First-principles data

Formula & Symmetry & Functional & B$_{0}$ [GPa] \\
\hline
Ga$_{3}$AgPd$_{4}$Sr$_{2}$ & P-4m2 & r2SCAN & 86 \\
SnAg$_{6}$Sr$_{2}$ & P-3m1 & r2SCAN & 58 \\
ScPtCuAl & F-43m & r2SCAN & 145 \\
Al$_{2}$IrCo$_{2}$FeTi$_{2}$ & P-4m2 & r2SCAN & 184 \\
Sr2MgIn3 & Cm & r2SCAN & 37 \\
AuV$_{6}$Sb & Pm-3 & r2SCAN & 134 \\
Rh$_{4}$ZrMg$_{2}$Ge & P4/mmm & r2SCAN & 171 \\
GaNi$_{2}$Y$_{4}$Ge$_{4}$ & C2/m & r2SCAN & 96 \\
Ni3Ti(PO4)4 & Pm & r2SCAN+U & 65 \\
Sr4Mg3Zn2 & C2/m & r2SCAN & 21 \\
Pt$_{4}$TaHf & C2/m & r2SCAN & 235 \\
RhLaP & I4$_{1}$md & r2SCAN & 124 \\
Mn2Sb2O7 & Fd-3m & r2SCAN+U & 174 \\
InGeSe3 & P-31m & r2SCAN+rVV10 & 32 \\
Ga$_{2}$IrCoFe$_{2}$Ti$_{2}$ & P-4m2 & r2SCAN & 197 \\
SrPd2Ag3 & P6/mmm & r2SCAN & 89 \\